First-principles data

crystal & space group & method & remark & ΔE$_{mix}$ vs. P4/nmm WO$_{3}$ and P4/nmm MoO$_{3}$ [meV/atom] \\
\hline
ordered Mo$_{0.5}$W$_{0.5}$O$_{3}$ & P4mm, tetragonal & PET-OMat-S (machine-learned potential) & doubtful: the cell and its end members may not have kept one structure & 8.372 \\